{"formula": "C", "sg": "Fd-3m", "xc": "PBEsol+D3(BJ)", "static dielectric constant κ": 5.8, "lab value": "static permittivity 5.7 (cubic)"}
{"formula": "Rb3Cl2I", "sg": "P-6m2", "xc": "MACE-MPA-0+D3(BJ) (machine-learned potential)", "ΔH_f [eV atom⁻¹]": -1.99}
{"formula": "Cd2SSe", "sg": "P-4m2", "xc": "revPBE+D3(BJ)", "calculated band gap [eV]": 0.89}
{"formula": "BaSiO3", "sg": "Amm2", "case": "under biaxial strain of +2% in the (001) plane, other dimensions fixed", "xc": "GGA-PBEsol", "mean biaxial stress (tension positive) [GPa]": 5.099}
{"formula": "CaPd2As2", "sg": "I4/mmm", "case": "-3% (001) biaxial strain", "xc": "r2SCAN meta-GGA", "remark": "without LO-TO splitting", "highest Γ-point phonon frequency [1/cm]": 241}
{"formula": "ordered Ta1.6Nb0.4C", "sg": "C2/m", "xc": "r2SCAN meta-GGA", "calculated band gap [eV]": 0.00}
{"formula": "ordered In0.5Ga0.5S0.5Se0.5", "case": "two-dimensional (2D) nanosheet", "xc": "MS2", "m_h* (harmonic average over directions) [m0]": 0.303}
{"formula": "ordered Hg0.5Zn0.5S0.5Se0.5", "sg": "R3m", "xc": "Stillinger-Weber (force field)", "Hill-averaged shear modulus G_H [GPa]": 25.47, "Hill Young's modulus E_H [GPa]": 67.98, "C11 [GPa]": 100.4, "C12 [GPa]": 51.10, "C13 [GPa]": 49.20, "C33 [GPa]": 116.7}